{"formula": "CsN₂O₆", "sg": "C2/c, No. 15", "xc": "r2SCAN", "volume magnetization μ0M [T]": 0.076, "spin polarization at EF [%]": -100}
{"formula": "Pt₂Pd₂SeS₃", "sg": "P-4m2, No. 115", "xc": "r2SCAN", "EFG tensor eigenvalue Vzz for Se [×10²¹ V/m²]": 10.8, "electric field gradient asymmetry η at the selenium nucleus": 0.00}
{"formula": "C15 Rh₂Ca", "xc": "r2SCAN", "imaginary part of the interband dielectric function at 3 eV": 10, "imaginary part of the interband dielectric function at 5 eV": 5.1}
{"formula": "NaHIBr", "sg": "Cm", "xc": "r2SCAN+rVV10", "DOS effective mass md* of the conduction band [m₀]": 1.8, "effective density of states in the conduction band at room temperature [cm^-3]": 6.2e+19, "energy distance from the lowest conduction band to the next [eV]": 1.45, "hole eff. mass [m₀]": 2.0, "valence band DOS mass [m₀]": 2.5, "Nv at room temperature [cm^-3]": 9.7e+19}
{"formula": "magnesium scandium tantalum nitride MgSc₂TaN₄", "sg": "P2/m, No. 10", "xc": "r2SCAN", "unscreened free-carrier plasma energy ħω_p [eV]": 4.72, "lowest of the three principal unscreened plasma energies [eV]": 4.28, "energy of the lowest plasmon mode [eV]": 1.92, "width of the transparency window above the plasmon [eV]": 0.75, "solar absorptance of an opaque sample [%]": 55, "VLT (10 nm film) [%]": 89}
{"formula": "CoCu", "sg": "P3m1", "xc": "r2SCAN", "incompressibility [GPa]": 186}
{"formula": "lanthanum sulfide La₆S₅", "sg": "C2/m, No. 12", "xc": "r2SCAN+rVV10", "width of the hyperbolic region [eV]": 0.00, "avg. Im ε_inter for λ from 800 to 2500 nm": 30}
{"formula": "cerium dysprosium thulium nitride CeDy₂TmN₄", "sg": "P2/m, No. 10", "xc": "r2SCAN", "net moment μ_net not counting the 4f electrons of Dy and Tm [μB per formula unit]": 0.50, "μ₀M without Dy and Tm 4f moments [T]": 0.049, "P(EF) (%) without the 4f moments of Dy and Tm": 70}
{"formula": "Y-Au-In compound Y₂Au₃In", "sg": "Fmmm, No. 69", "xc": "r2SCAN", "EFG tensor eigenvalue Vzz for In [×10²¹ V/m²]": 24.8, "electric field gradient asymmetry η at the indium nucleus": 0.06, "abs(CQ) for In [MHz]": 463, "frequency of the uppermost In NQR line [MHz]": 77.1}
{"formula": "iron uranium iodide FeUI₆", "sg": "C2/m, No. 12", "xc": "HSE06", "computed VBM–CBM gap [eV]": 2.50}
{"formula": "cobalt oxide CoO₂", "sg": "Pnnm, No. 58", "xc": "r2SCAN+U", "Co 3d electron count per atom (filled states)": 7.1, "Co 3d-band center vs. EF (occupied states) [eV]": -3.21, "O 2p electron count per atom (filled states)": 4.8, "O 2p-band center vs. EF (occupied states) [eV]": -4.17}
{"formula": "Hf-Ti-Mo compound HfTi₂Mo", "sg": "Immm, No. 71", "xc": "r2SCAN", "abs(CQ) for Ti [MHz]": 15.0, "frequency of the uppermost Ti NQR line [MHz]": 3.14, "EFG tensor eigenvalue Vzz for Mo [×10²¹ V/m²]": 6.65, "electric field gradient asymmetry η at the molybdenum nucleus": 0.16, "abs(CQ) for Mo [MHz]": 3.54, "frequency of the uppermost Mo NQR line [MHz]": 1.06}
{"formula": "Ra2SrF6", "sg": "Immm", "xc": "r2SCAN", "cell volume per atom [Å³ per atom]": 19.8}
{"formula": "ScRbGeBr₆", "sg": "P312, No. 149", "xc": "r2SCAN+rVV10", "in-plane (ab) electron effective mass [m₀]": 36, "electron effective mass along the c axis [m₀]": 43}
{"formula": "Ti3Pt3Al2", "sg": "P63/mcm", "xc": "r2SCAN", "density of states at the Fermi level with spin-orbit coupling [per eV per atom]": 0.41, "E_coh (SOC) [eV atom⁻¹]": 5.53}
{"formula": "BeAl2S4", "sg": "I-4", "xc": "r2SCAN", "cell volume per atom [Å³ per atom]": 19.1}